[B2GP-PLYP-D3(BJ)//ωB97X-D3(BJ)] gas-phase dissociative ionization e⁻ + SiF(NMe2) → Si(NMe2)⁺ + F + 2 e⁻ (remark: not checked against measurements): thermodynamic energy threshold E_thr at 0 K = 12.62 eV
[r2SCAN] elemental silicon (Si) (Fd-3m), platinum on the silicon site at the undissociated 60° dislocation, Burgers vector 1/2⟨110⟩, line along ⟨110⟩, glide plane (111), core structure: glide set, with a 5/7 ring and its core atoms paired along the line, one defect per 15.4 Å of line (remark: this method missed its lab check; the clean dislocation would itself be charged): binding energy to the dislocation in charge state 0 (positive = attractive) = 1.65 eV
[binary-encounter-Bethe (BEB) theory on Hartree-Fock orbitals with an ωB97M-V threshold] gaseous IrH2F2, name: difluorodihydridoiridium (remark: not checked against measurements; Hartree-Fock's electronic state may differ from DFT's): maximum total ionisation cross section by electron impact = 7.52 Å², peak position of the electron-impact ionization cross section = 100 eV
[HSE06] SiO₂-capped Si₀.₇₅Ge₀.₂₅(001) pseudomorphically strained to silicon, Ge atom (bonded to 2 Si at 2.41 to 2.53 Å and 1 Ge at 2.44 Å; 2.0 Å from the defect's centre; 5.8 Å into the Si0.75Ge0.25 from the interface) at a Si vacancy (charge 0; 4.8 Å into the Si0.75Ge0.25 from the interface) in a stack (remark: one small model of the interface; the alloy is an ordered stand-in): IAO atomic charge of germanium in the electronic ground state = -0.09 e
[TASK] N on Si's site near the interface of pseudomorphic Si0.75Ge0.25 on Si(001), 3.7 angstroms inside the silicon from interface 1 (remark: one site in one model; the same calculation in HSE06 missed its lab check): Fermi level position above the Si₀.₇₅Ge₀.₂₅ VBM where the stable charge state changes between 0 and -1 = 0.53 eV
[ωB97X-D3(BJ)] gas-phase reaction of Pt(CH₂CHCH₂)₂ with H₂ giving the oxidative-addition product PtH₂(CH₂CHCH₂)₂: H–H distance of the broken bond in the product = 2.06 angstrom, Mayer bond index of the former H–H bond in the product = 0.06, length of the newly formed Pt–H bond in the product = 1.57 angstrom, Mayer bond order (MBO) of the newly formed Pt–H bond in the product = 0.84, Pt Hirshfeld charge (product) = 0.36 e
[PBEsol + Boltzmann transport with a constant mean free path] L10 PtHg, structure optimized with r2SCAN (remark: the same calculation in r2SCAN missed its lab check; the mean Hall coefficient's sign depends on the scattering that is assumed): weak-field ordinary Hall coefficient at 295 K with the magnetic field along the a axis = -0.253 ×10⁻¹⁰ m³/C, initial slope dρ_H/dB of the ordinary Hall resistivity at 295 K for B ∥ c (negative if electron-like) = 3.12 ×10⁻¹⁰ m³/C, ordinary RH at 295 K (low-field limit, directional average, negative if electron-like) = 0.873 ×10⁻¹⁰ m³/C
[a collision-limit estimate on ωB97M(2)//PBE0-D3(BJ)] gas-phase reaction Zr(OMe)3(SH) → Zr(OMe)3 + SH (remark: not checked against measurements): log10(k∞,max/s⁻¹) at 200 °C = -23.8, log10(k∞,max/s⁻¹) at 300 °C = -16.5, log10(k∞,max/s⁻¹) at 400 °C = -11.3
[HSE06 on r²SCAN geometries] am-In₂O₃, O atom (bonded to 3 In at 2.04 to 2.21 Å), melt-quench model no. 4, without defects (remark: such values missed their lab check; a learned potential made the glass): ¹⁷O quadrupole coupling constant (C_Q) = -4.53 MHz
[ωB97X-D3(BJ)] protonolysis reaction SiBr₄(g) + CH₃OH(g) → SiBr₃OCH₃(g) + HBr(g): ΔS of reaction at 1 bar and 298 K = 1.2 J/(mol K), ΣZPE(products) − ΣZPE(reactants) = -8.9 kJ/mol
[r²SCAN+rVV10] clean (0001) face of Al₂O₃ in the alpha phase, surface Al atom (bonded to 3 O, and to F of the adsorbate; 0.2 Å above the adsorbate-free surface's top heavy atom) beside intact adsorbed CHF3, adsorbate coverage of 0.73 per nm²: smallest bond length d(Al–O) = 1.70 angstrom, longest Al–O bond length = 1.71 angstrom, Al(surface)-F(adsorbate) bond distance = 1.94 angstrom
[optB88-vdW//rev-vdW-DF2] reaction Cu(hfac)2* → Cu(CF3C(O)CC(CF3)O)(hfac)* + H* on Cu(111), hfac: hexafluoroacetylacetonate (remark: this method puts whole depositions too far uphill): ΔE_rxn (species adsorbed separately) = 0.46 eV